Computed values

According to ωB97M-V//ωB97X-D3(BJ), gaseous InCl(AsH3) (name: (arsine)chloroindium) has an In(5p) character of the attached electron's orbital at the anion's equilibrium geometry of 91 % and an RMS radius of the excess-electron orbital in the relaxed anion of 2.7 angstrom. According to transition-state theory on r²SCAN+rVV10, the reaction O-H* + (O)2Hf(NMe2)2* → (O)3Hf(NMe2)* + HNMe2 (later ligand exchange; following O-H* + Hf(NMe2)4 → O-Hf(NMe2)3* + HNMe2 and then O-H* + O-Hf(NMe2)3* → (O)2Hf(NMe2)2* + HNMe2; the grafted Hf is bonded to four O of the surface) on hydroxylated monoclinic HfO2(-111), with 2.3 terminal OH and 2.3 bridging OH per nm² (1.31 nm² cell) (remark: this method missed its lab check on barriers; may be largely strain; the products lie above the transition state) has a lg(k/s⁻¹), path start → TS, at 100 °C of 3.6, a lg(k/s⁻¹), path start → TS, at 200 °C of 5.4, a lg(k/s⁻¹), path start → TS, at 300 °C of 6.6 and a lg(k/s⁻¹), path start → TS, at 400 °C of 7.5. At the HSE06-D3(BJ)//r²SCAN+rVV10 level, the reaction O-SiMe2(NMe2)* + N2O → O-SiMe(NMe2)(OMe)* + N2 (oxidant's insertion; following O-H* + SiMe2(NMe2)2 → O-SiMe2(NMe2)* + HNMe2; the grafted Si is bonded to one O of the surface) on α-cristobalite SiO2(101) surface with a single-silanol density of 4.9 nm⁻² (periodic surface cell, 1.63 nm²) (remark: not checked against measurements) shows a reactant adsorption energy (negative if bound) of -0.28 eV, an overall reaction energy, from separated reactants to separated products of -3.00 eV, a reaction energy ΔE, separated reactants → separated products, at the most favorable site found of -3.13 eV, a reaction energy to the adsorbed product state, referenced to the separated reactants, before desorption of -3.17 eV and a desorption energy of the gas-phase product of 0.18 eV. At the DFT (r2SCAN) level, copper substituting for gallium (Cu_Ga) in monoclinic gallium(III) oxide (octahedral Ga site, neutral charge state with 2 unpaired electrons) shows a distance from Cu to each of its 5th through 6th closest O neighbors of 2.06 angstrom and a radial spring constant between copper and the 5th to 6th closest oxygen atoms of 2.3 eV/Å².